PBEsol on r2SCAN+rVV10 geometries run on 6-cation-layer rutile (P42/mnm) TiO2(110) slab in vacuum, 2×1 surface cell, unpassivated surfaces, 1 Mg_Ti and 1 V_O per 38 Å² supercell, dopants in the first (outermost) cation layer (remark: not checked against measurements) finished: solution energy (taking up rock-salt MgO and giving off rutile TiO2) = 1.045 eV per Mg, vacuum-level step change ΔΔE_vac (doped minus undoped, dopant side minus opposite side) = -0.55 eV